First-principles data

Sr2Pd2SiP (P-6m2); DFT (r2SCAN); density 5.41 g/cm³; states at Fermi level 0.64 per eV per atom